Calculated properties

Q: What does r2SCAN, of the electrons alone, at long wavelengths give for KScTe2 (R-3m)?
A: The index of refraction is 2.649 and the linear birefringence is 0.600.

Q: What does r2SCAN, of the electrons alone, at long wavelengths give for LaAgO2 (R-3m)?
A: The index of refraction is 2.116 and the linear birefringence is 0.060.

Q: What does r2SCAN, of the electrons alone, at long wavelengths give for Na2AuAs (Cmcm)?
A: The index of refraction is 3.510 and the linear birefringence is 1.872.

Q: What does r2SCAN, of the electrons alone give for ordered CsSn0.5Ge0.5Br3 (Cm)?
A: The index of refraction is 2.438 and the linear birefringence is 0.121.

Task: estimate the r2SCAN, of the electrons alone, at long wavelengths result for MoTeO6 (P-1).
Answer: index of refraction 2.337 and linear birefringence 0.197

Q: What does r2SCAN, of the electrons alone, at long wavelengths give for La3AgGeS7 (P63)?
A: The index of refraction is 2.590 and the linear birefringence is 0.006.

Task: estimate the r2SCAN, of the electrons alone result for LiZnI7 (P1).
Answer: index of refraction 2.269

Q: What does r2SCAN, of the electrons alone, at long wavelengths give for LiY2AgO4 (C2)?
A: The index of refraction is 2.066 and the linear birefringence is 0.066.

Q: What does r2SCAN, of the electrons alone, at long wavelengths give for ZrO(SO4) (C2/c)?
A: The index of refraction is 1.795 and the linear birefringence is 0.305.

Q: What does r2SCAN, of the electrons alone, at long wavelengths give for NaBO2 (R-3c)?
A: The index of refraction is 1.541 and the linear birefringence is 0.109.
Experimentally, it has a refractive index of 1.461 (at 589 nm, least principal value).

Task: estimate the r2SCAN, of the electrons alone, at long wavelengths result for alpha-Sr2V2O7 (P-1).
Answer: index of refraction 1.850 and linear birefringence 0.051

Task: estimate the r2SCAN, of the electrons alone, at long wavelengths result for NaBeBN2 (Ima2).
Answer: index of refraction 1.933 and linear birefringence 0.355